Compound  Space group  System  Method  Remark  Result
SrHOF  P6_3mc  -  ωB97X  -  calculated band gap 11.24 eV
Sm2CrMoO8  I-4m2  +4.5% uniaxial strain along [001], other dimensions held  DFT (r2SCAN)  -  calculated band gap 0.00 eV
ScPdSb2  P4/nmm  -  PBEsol+D3(BJ)  -  volume 19.8 Å³ per atom
BeCd2SSe2  Cm  -  hybrid DFT (HSE06)  -  calculated smallest direct gap 2.254 eV; hole mass (harmonic mean over directions) 0.372 m_e; shear modulus (Hill average) 25.12 GPa; Young's modulus (Hill average) 66.25 GPa; Poisson's ratio (Hill average) 0.319; longitudinal speed of sound in a polycrystal 4.328 km/s
CoAg4Cu3  P3m1  -  EAM (force field)  -  elastic constant C44 30.94 GPa; Poisson's ratio (Hill average) 0.364; longitudinal speed of sound in a polycrystal 4.168 km/s; transverse speed of sound in a polycrystal 1.925 km/s; elastic Debye temperature 263.3 K
InGa2  I4/mmm  -  DFT (r2SCAN)  -  lattice constant a 3.382 Å
Sr3Ni  P6322  -  DFT (r2SCAN)  doubtful: the average over energy may be far from the value at the Fermi level itself, and can even change the other way  density of states within about 0.2 eV of the Fermi level 0.554 states/eV per atom
anatase-type ZrO2  -  -  MACE-MPA-0 (machine-learned potential)  -  energy relative to the Pbcn structure -7.94 meV/atom
Mn2Fe3Ni3  R-3m  -  DFT (r2SCAN)  -  net magnetic moment 2.23 μB per atom
V2TiSe4Te2  P-6m2  -  rev-vdW-DF2  -  formation energy -0.62 eV per atom
YNiGe  P63/mmc  -  PET-OMat-S (machine-learned potential)  -  shear modulus (Hill average) 43.90 GPa; Young's modulus (Hill average) 114.2 GPa; elastic constant C11 185.4 GPa; elastic constant C12 85.20 GPa; elastic constant C13 76.02 GPa; elastic constant C33 89.95 GPa
SnGe4Se3Te2  I4mm  (110)-plane biaxial strain: -1%  DFT (r2SCAN)  -  hole mass (harmonic mean over directions) 0.091 m_e; energy relative to the unstrained cell 2.219 meV/atom; mean in-plane stress, positive in tension -1.264 GPa
α-TiAu  -  -  BEEF-vdW  -  calculated band gap 0.00 eV
PbAs  C2/m  uniaxially strained by -4.5% along [001]  r²SCAN+rVV10  -  volume 29.4 Å³ per atom
TiMnRh2  P4/mmm  -  DFT (PBEsol)  not the ground state; doubtful  lattice constant c 3.337 Å
Ti2RuNi2Si5  P4mm  -  SevenNet-l3i5 (machine-learned potential)  -  volume 13.1 Å³ per atom